{"compound": "Pb4TeSe3", "space_group": "C2/m", "method": "GFN1-xTB (tight binding)", "remark": "doubtful: the cell and its end members may not have kept one structure", "energy of mixing ΔE_mix (reference states: PbTe and PbSe, both in space group Cmcm) [meV atom⁻¹]": 0.923}
{"compound": "orthorhombic ordered PbTe0.5Se0.5", "space_group": "Pmma", "method": "DFT-HSE06", "remark": "doubtful: it includes the strain energy of another functional's geometry", "energy of mixing ΔE_mix (reference states: PbTe and PbSe, both in space group Cmcm) [meV atom⁻¹]": 30.14}